DFT results

amorphous SiO2 between W(110) electrodes with 1.8 more O per nm², O atom (bonded to 1 Si at 1.60 Å and 1 La at 2.20 Å with an angle of 137°; bonded to the added La; 4.5 Å into the amorphous SiO2 from the electrode's outer plane) at La on Si's site (3.0 Å into the amorphous SiO2 from the electrode's outer plane) in a stack
functional: r2SCAN ΔSCF
remark: atoms' shifts narrowly missed their lab check; one small model of the interface; the stack has a lower, rebuilt form; includes a wider rearrangement of the stack; atoms move off their sites
O 1s core-level shift relative to the same atom in the defect-free structure: -2.06 eV

Cl-covered Si(110), neutral Pb atom on Si's site, 1.25 nm² supercell
functional: r2SCAN+rVV10
remark: this method missed its lab check; includes the strain of a crowded layer
ΔE_seg from layer 6 to the surface layer, negative when the atom prefers the surface layer: 0.28 eV
6th-to-2nd-layer segregation energy, negative when segregation is favoured: -0.10 eV
E_seg(6→3), negative = favourable: -0.07 eV
segregation energy from the sixth to the fourth atomic layer, negative if favourable: -0.05 eV

amorphous In-Ga-Zn oxide (In:Ga:Zn = 1:1:4), O atom (neighbours Ga at 1.93 Å (which has 5 O), Zn at 2.02 Å (5 O), Ga at 2.05 Å (5 O), In at 2.20 Å (5 O); 2.44 Å from the defect) at interstitial H (charge -1; as H on metal; nearest metals Zn at 1.8 Å, Ga at 1.8 Å, Zn at 2.2 Å, Zn at 2.5 Å and Zn at 2.7 Å)
functional: LAK on r2SCAN geometries
remark: such values missed their lab check; a learned potential made the glass; usually not the lowest form at this charge
¹⁷O NMR quadrupolar coupling parameter C_Q: 2.80 MHz
quadrupolar asymmetry: 0.35

low quartz (SiO2), C replacing Si complexed with Ge replacing Si, spin-polarized, total moment 1 μB at charge state -1 and 0 μB at charge state -2
functional: DD-r2SCAN
remark: one charge is never the lowest (negative U); the same atoms are lower as another defect; such values missed their lab check
relaxation energy in charge state -1, from the equilibrium geometry of charge state -2: 2.01 eV
S (q = -1, from the q = -2 geometry): 67
effective harmonic phonon energy of the q = -1 potential energy curve in the -1/-2 configuration coordinate diagram: 26 meV
relaxation energy in charge state -2, from the equilibrium geometry of charge state -1: 2.09 eV
S (q = -2, from the q = -1 geometry): 76
effective harmonic phonon energy of the q = -2 potential energy curve in the -1/-2 configuration coordinate diagram: 24 meV